Calculated properties

Q: What does PBEsol give for a neutral B-on-Ge antisite defect (BGe) in Co6BGe2 [P-62m] (27-atom cell, from the pure elements)?
A: The formation energy is 0.5 eV.

Q: What does r²SCAN give for ordered Zr0.5Ti0.5NbNi2Si4 [I4mm]?
A: The density is 5.806 g/cm³, the mean distance to the nearest neighbour is 2.439 Å, the lattice constant a is 5.071 Å, the lattice constant c is 17.44 Å, the mean distance from Ti to its 12 nearest neighbours is 2.799 Å and the mean distance from Zr to its 12 nearest neighbours is 2.804 Å.

Task: estimate the rVV10 result for a neutral Se vacancy (site 3 of 4) in ZrPtSe2Te2 [P3m1] (36-atom cell).
Answer: density of states within about 0.4 eV of the Fermi level 0.468 states/eV per atom

Task: estimate the PBEsol result for ordered Hf1.75Ti0.25TaFe [C2/m] (remark: doubtful: it relaxed to a cell whose proportions differ from the given one's by over 8%).
Answer: magnetic moment 0.1 μB/atom

Q: What does BEEF-vdW give for BiPd8Sr4Sb3 [Fmm2] (remark: doubtful: it includes the strain energy of another functional's geometry)?
A: The energy of mixing from SrPd2Bi and SrPd2Sb in the Pmmn structure is 0.275 meV/atom.

Q: What does r²SCAN+D3(BJ) give for a nanosheet of SnTi2ZrSe8 [P2/m] (1 layer)?
A: The mean distance to the nearest neighbour is 2.593 Å, the height between the outermost atoms is 3.135 Å, the lattice constant a is 6.409 Å and the lattice constant b is 7.413 Å.

Q: What does r²SCAN give for Sn substituting for Bi (site 3 of 4) in MgBi4O8 [P1] (1 in 8)?
A: The computed widest gap near the Fermi level is 1.508 eV and the computed gap between filled and empty levels is 0.000 eV.

Q: What does PBEsol give for GaNiMnNb [F-43m]?
A: The density of states within about 0.4 eV of the Fermi level is 0.876 states/eV per atom.

Task: estimate the r²SCAN+D3(BJ) result for a Br dopant on a S site (BrS) (2-fold site) in SbAsS3 [Pnma] (1 in 24) (remark: doubtful).
Answer: substitution energy 0.1 eV

Q: What does r²SCAN give for a neutral Mg vacancy (VMg) (next to 9 Mg and 3 Y) in YMg5 [R32] (24-atom cell)?
A: The mean outward shift of the defect site's first shell of neighbours is -0.033 Å and the largest shift of a host atom is 0.375 Å.

Task: estimate the r²SCAN+rVV10 result for an I dopant on a S site (IS) (next to 1 Mo and 2 W) in ordered W0.5Mo0.5SSe [Pmm2] (1 in 8).
Answer: lattice constant a 3.260 Å, lattice constant b 13.06 Å, lattice constant c 5.645 Å, mean distance from the doped site to its 3 nearest neighbours 2.815 Å and change in volume per atom 3.570 %

Q: What does HSE06+D3 give for a nanosheet of SnZrS3Se [Cm] (1 layer) (remark: doubtful)?
A: The ionization potential is 6.9 eV.

Task: estimate the r²SCAN+SOC result for a nanosheet of Zr3Se4Te2.
Answer: electron affinity 5.0 eV

Q: What does PET-OMat-S (machine-learned potential) give for a neutral W vacancy (VW) (next to 3 Mo, 3 Ta and 2 W) in Mo4W3Ta4 [C2/m] (44-atom cell, from the pure elements)?
A: The formation energy is 3.8 eV.

Q: What does BEEF-vdW give for Ta substituting for Y in YB2C2 [I4/mcm] (1 in 8)?
A: The substitution energy is 3.7 eV.

Q: What does HSE06 give for a (11-20)-oriented NiPdCo3 surface [R3m] (5.1 Å film) (remark: doubtful: the run may have ended in a false, metastable or unconverged electronic or spin state)?
A: The density of states within about 0.2 eV of the Fermi level is 0.197 states/eV per atom, the spin polarisation near the Fermi level is 10.49 % and the largest spin moment on one atom is 2.287 μB.

Task: estimate the r²SCAN result for ZrPtCuAl [F-43m].
Answer: density of states within about 0.4 eV of the Fermi level 0.362 states/eV per atom

Task: estimate the LDA result for a Re dopant on a Ta site (ReTa) in cubic double perovskite strontium aluminum tantalate (1 in 4).
Answer: computed widest gap near the Fermi level 1.820 eV and computed gap between filled and empty levels 0.000 eV

Task: estimate the PBEsol result for a Ti dopant on a Mo site (TiMo) in Zn2MoHf2 [Cmmm] (1 in 7).
Answer: substitution energy 0.0 eV

Q: What does PBEsol give for a neutral Pb vacancy (VPb) in PbTe2 [Pa-3] (24-atom cell, Pb-rich)?
A: The formation energy is 1.6 eV.

Task: estimate the r²SCAN result for In5Ti2 [P4/mbm].
Answer: density of states within about 0.4 eV of the Fermi level 0.614 states/eV per atom

Q: What does BLYP give for a (100)-oriented PdIr2Si2 surface [P4/mbm] (10.5 Å film)?
A: The density of states within about 0.2 eV of the Fermi level is 0.447 states/eV per atom.

Task: estimate the PET-OMAD-S (machine-learned potential) result for a Sb dopant on a Hf site (SbHf) (site 2 of 2) in SnTaHf2S8 [P3m1] (1 in 8) (remark: doubtful: it includes the strain energy of another functional's geometry).
Answer: substitution energy 4.6 eV

Q: What does r²SCAN give for Pd3Ta [P6_3/mmc]?
A: The elastic constant C33 is 377.9 GPa, the elastic constant C44 is 64.40 GPa, the Poisson's ratio (Hill average) is 0.321, the longitudinal speed of sound in a polycrystal is 5.061 km/s, the transverse speed of sound in a polycrystal is 2.599 km/s and the elastic Debye temperature is 349.7 K.

Task: estimate the r²SCAN+rVV10 result for the (010) surface of InGa2N2As [Imm2] (3.6 Å film).
Answer: work function 3.5 eV

Q: What does HSE06 give for a (11-20)-oriented LaSrTeSe surface [R3m] (11.0 Å film)?
A: The density of states within about 0.2 eV of the Fermi level is 0.394 states/eV per atom.

Task: estimate the HSE06 result for Ba6MgPbO2 [Fm-3m].
Answer: density of states within about 0.4 eV of the Fermi level 0.609 states/eV per atom, shear modulus (Hill average) 11.40 GPa, Young's modulus (Hill average) 30.56 GPa, highest zone-centre vibration of the computed cell 247.4 cm⁻¹, Poisson's ratio (Hill average) 0.341 and longitudinal speed of sound in a polycrystal 2.980 km/s

Task: estimate the PBEsol result for the (10-10) surface of Nb [P63/mmc] (14.1 Å film).
Answer: work function 4.1 eV
Experiment gives Nb (Im-3m) a work function of 4.33 eV.

Q: What does HSE06 give for Fe2RuCaBa2O9 [P-3m1]?
A: The computed band gap is 0.0 eV.

Task: estimate the r²SCAN result for a (100)-oriented Ba2Ca2SbBiS surface [I4mm] (13.0 Å film).
Answer: work function 2.8 eV

Task: estimate the PBEsol result for a (100)-oriented Bi2In3Sr2 surface [C2/m] (16.8 Å film).
Answer: computed band gap 0.0 eV

Task: estimate the HSE06 result for a (10-10)-oriented SnNiSc surface [P-62m] (12.3 Å film).
Answer: density of states within about 0.2 eV of the Fermi level 0.480 states/eV per atom